{"formula": "HfO2(-111) in its monoclinic phase, terminated by 2.3 terminal and 2.3 bridging OH per square nanometre, with OH then replaced by F at a density of 3.1 per square nanometre", "case": "recoil ejection of Hf from the surface, kick along the outward normal to the Hf atom, which has 6 Hf-O and 1 Hf-F bonds to the surface and lies 2.01 Å below the highest atom, 1.31 nm² cell at 0 K, one trajectory after a recoil of 24.01 eV, the departing fragment being the kicked atoms with any ligands that hung on them, less any that have broken away", "xc": "r²SCAN molecular dynamics", "fragment rise at 10.3 fs [Å]": 0.52, "fragment rise at 20.8 fs [Å]": 1.01, "fragment rise at 32.8 fs [Å]": 1.51, "fragment rise at 46.3 fs [Å]": 2.00, "fragment rise at 64.3 fs [Å]": 2.53, "fragment rise at 86.8 fs [Å]": 3.02}